With rev-vdW-DF2, we obtain for a neutral niobium vacancy defect (9-fold site) in Nb3Te2 (I4/mmm, no. 139) (25-atom cell) a N(E) within ~0.4 eV of EF of 0.639 states/eV per atom.

With r2SCAN+D3(BJ), we obtain for a bismuth-on-selenium substitution (site 1 of 4) in S6Se4Sn3Ti2 (P3m1, no. 156) (1 in 12) (remark: doubtful: a label or description may not fit the structure that was computed) an energy of substitution of 1.69 eV.

Calculations on a (010)-oriented surface of Ag2Au6In (C2/m, no. 12) (8.3 Å film) with HSE12s (remark: doubtful) yield a N(E) within ~0.2 eV of EF of 0.289 states/eV per atom.

Calculations on ordered Rb2S0.5Se0.5 (R-3m, no. 166) with HSE06 yield a calculated minimum vertical band gap of 2.881 eV.